TiO2 (anatase, 8 f.u.) with V on 2 of the Ti sites and N on 2 of the O sites, relaxed to zero stress, lowest-energy configuration sampled, SG P21, axes as in ideal anatase, a ≤ b; PBEsol (remark: the same calculation in PBEsol on the r2SCAN+rVV10 structure missed its lab check); high-frequency dielectric constant along a 7.46; bb component of the electronic dielectric tensor 7.46; ε^∞_cc 6.88
Al(CH3CH(CH2)CH3)3F adsorbed on Al/Ir-terminated IrAl(110); rev-vdW-DF2 (remark: a bond is so stretched that an adsorbate may be little more than its pieces); d_min(C–Ir), adsorbate C to surface Ir 2.20 Å; d_min(F–Al), adsorbate F to surface Al 1.95 Å; length of the longest C-C bond within the adsorbed species 1.54 Å; intra-adsorbate Al–C bond length 1.97 Å; intra-adsorbate Al–F bond length 1.77 Å
amorphous In-Ga-Zn oxide (In:Ga:Zn = 1:4:1), Ga atom (bonded to 4 O and 1 H; to 4 O without the defect; 1.66 Å from the defect) at interstitial H (charge -1; as H on metal; nearest metals Ga at 1.6 Å, Ga at 1.7 Å, Ga at 2.9 Å, Ga at 3.1 Å and Ga at 3.2 Å); r²SCAN (remark: not checked against measurements; a learned potential made the glass; usually not the lowest form at this charge; without the cell's charged background, about 0.2 eV higher per unit of positive charge; with the core hole its sign may differ); initial-state Ga 1s core-level binding energy shift relative to the Ga average in the defect-free film -0.01 eV; initial-state gallium 1s core-electron binding energy minus that of the same atom without the defect -0.53 eV
α-cristobalite SiO2(101) with single silanols (one OH per surface Si) at 4.9 per nm², reaction O-H* + SiH(NMe2)3 → O-Si(NMe2)3* + H2 (first ligand exchange), 1.63 nm² supercell; rev-vdW-DF2//r2SCAN+rVV10 (remark: not checked against measurements); binding energy before reaction (negative if bound) -0.89 eV; E(separated products) − E(separated reactants) -1.75 eV; E_rxn with the gaseous product still adsorbed, relative to the separated reactants -1.81 eV; desorption energy of the gas-phase product 0.06 eV
monoclinic (P21/c) Hf0.5Zr0.5O2, clamped to the polar phase's (011) plane at +1% biaxial strain, in its own lowest orientation, one quasi-random Hf16Zr16O64 cell; PBEsol (remark: not checked against measurements); theoretical E_gap 3.90 eV
PtSi (space group Pnma), (110) surface, outer planes as cut: Si/Pt/Pt/Si at depths of 0.0/0.5/0.6/1.1 Å, axes: 5.7 × 3.6 × 6.0 Å; rev-vdW-DF2 (remark: not checked against measurements); surface formation energy 1.59 J m-2
Al_Hf substitutional defect in the TiN(001)/m-HfO2(010)/TiN(001) heterostructure with 7.5 O/nm² in excess, 7-fold O-coordinated site in m-HfO2, 3.4 Å from the electrode's outermost plane at interface 1, 9.4×10¹³ cm⁻²; LAK (remark: one site in one model; the defect moves or rebonds away from this site); number of electrons donated to the metal gate by the defect, Bader partitioning -0.33; Bader charge on Al 2.60 e
cassiterite (SnO2), titanium-on-tin substitution, charge +1, spin 1/2, about C2v symmetry, nucleus: Sn with 6 O at 2.06 to 2.09 Å, 3.73 Å from the atom with the most spin, mean of 2 alike; HSE06 (remark: the isotropic part lacks core polarization); a_iso(¹¹⁹Sn) 15.6 MHz; A_dip(¹¹⁹Sn) (A∥ = A_iso + 2A_dip) -0.42 MHz
antipolar o-HfO2 (Pbca) with Si substituted at 6.25% of the cation sites, epitaxially strained to the (001) plane of the polar phase at +1% biaxial strain, in its own lowest-energy orientation, single Hf30Si2O64 SQS; r2SCAN+rVV10; average Bader charge per Si atom 3.26 e; average Bader charge per Hf atom 2.73 e; average Bader charge per O atom -1.38 e
a free-standing (100) film of 6 cation layers cut from rutile (P42/mnm) TiO2, 2×2 cell, with 3 HCl taken up on each face per 54 Å² cell; r2SCAN+rVV10 (remark: not checked against measurements; sensitive to the arrangement of H); mean M–(μ_3-O) bond distance on the face with the lower vacuum energy level 1.97 Å; ⟨q_Bader⟩ of O bound to 3 cations at the lower-E_vac surface -1.18 e; average bond length of 2-fold cation-coordinated OH at the termination with the lower vacuum level 1.95 Å; mean q_Bader of OH bound to 2 cations (face with lower E_vac) -0.57 e; average bond length d of H2O with 1 cation neighbor on the lower-vacuum-level side 2.09 Å; mean QTAIM charge of H2O bonded to 1 cation at the surface with the lower vacuum energy level 0.05 e
the reaction 3 MoO2Br2(g) + 5 Si2Cl6(g) + 15 H2(g) → Mo3Si(s) + 3 SiBr2(g) + 6 SiO(g) + 30 HCl(g); optB88-vdW//rev-vdW-DF2 (remark: this method missed its lab check, putting depositions too far uphill); reaction energy without zero-point or thermal corrections 32.85 eV; Gibbs free energy of reaction at 200 °C and 1 bar partial pressure of each gas 20.45 eV; Gibbs free energy of reaction at 300 °C and 1 bar partial pressure of each gas 17.96 eV; Gibbs free energy of reaction at 400 °C and 1 bar partial pressure of each gas 15.52 eV
the 180° domain wall on (11-20) in wurtzite BN, the armchair inversion boundary; r2SCAN+rVV10 (remark: this method missed its lab check); expansion normal to the domain wall 3 pm
3C-SiC, nickel-on-silicon substitution, spin state with total moment 1 μB for defect charge +1 and 2 μB for defect charge 0; DD-r2SCAN; (0/+) level relative to the valence band maximum 0.61 eV; (0/+) level's depth below the conduction band minimum 1.99 eV
gas-phase dissociation Hacac⁺ → acac⁺ (rearranged) + H, parent molecule: acetylacetone (enol), acac: the neutral radical of the acetylacetonato ligand; ωB97M-V//ωB97X-D3(BJ) (remark: not checked against measurements); dissociation energy D_0 3.65 eV
Si, defect pair of a substitutional gold impurity and fluorine in an interstitial position, spin state with total moment 2 μB for defect charge 0 and 1 μB for defect charge -1; DD-r2SCAN (remark: it has rearranged away from the named sites; the spin is unsure; such values missed their lab check); reorganization energy in charge state 0, from the optimized geometry of charge state -1 0.22 eV; reorganization energy in charge state -1, from the optimized geometry of charge state 0 0.18 eV
hcp Ti (20-23)[1-210] symmetric tilt boundary; LDA + Landauer transport (remark: the same calculation in r2SCAN missed its lab check; its magnetic state is unsure); spin-up specific resistance 3.45 fΩ m²; RA_↓ 3.45 fΩ m²